With PBEsol, we obtain for In4Al2P3As3 (No. 25) (-2% equibiaxial strain in (001)) an energy relative to the unstrained cell of 5.978 meV/atom and a mean in-plane stress, positive in tension of -1.950 GPa.